Simulation summary

Within PBEsol, the TiGeSi (001) surface in No. 15 (10.9-Å-thick slab) is found to have a DOS near EF (about ±0.2 eV) of 0.687 states/eV per atom. Within LDA, Au replacing Ni (Au_Ni) in NiSi2 in No. 225 (substituted fraction x = 1/8) is found to have an energy of substitution of 2.6 eV. the SnGe4C (11-20) surface in No. 156 (5.8-Å-thick slab) was studied in r2SCAN, where its vacuum work function equals 4.4 eV. The (11-20) facet of sudburyite (PdSb) (8.1-Å-thick slab) was studied in LDA, where its DOS near EF (about ±0.2 eV) equals 0.484 states/eV per atom. Within LDA, a sheet of Bi2InSbS2Te4 in Pm (3 layers) (remark: doubtful) is found to have an ionisation energy of 4.9 eV. Within PET-OMat-S (machine-learned potential), Ga2CaC2 in No. 10 is found to have an average volume per atom of 15 Å³/atom. Pd4S in No. 114 was studied in SevenNet-l3i5 (machine-learned potential), where its average volume per atom equals 15 Å³/atom. An isolated sheet of Sn2SSe3 was studied in HSE06, where its calculated band gap equals 1.5 eV. Be substituting for B in BaInBO3F2 in P-62c (1 in 6) was studied in PBEsol, where its a equals 5.025 Å, its lattice parameter c equals 9.644 Å, its avg. dopant–NN distance (3 neighbors) equals 1.531 Å and its change in cell volume per atom equals 0.451 %. Within PET-MAD-S 1.6 (machine-learned potential), the NbTaC2 (11-20) surface in No. 187 (9.0-Å-thick slab) is found to have a surface energy γ of 2.8 J m-2. Within r²SCAN+D3(BJ), Au6InSn in P4/mmm is found to have a DOS near EF (about ±0.4 eV) of 0.294 states/eV per atom. Al replacing Zn (Al_Zn) (site 2 of 3) in Zn3Mg2O5 in No. 8 (16.7% Al doping) was studied in PBEsol, where its a equals 10.66 Å, its unit-cell edge length b equals 3.236 Å, its lattice parameter c equals 7.905 Å, its avg. dopant–NN distance (4 neighbors) equals 1.803 Å and its change in cell volume per atom equals 0.097 %.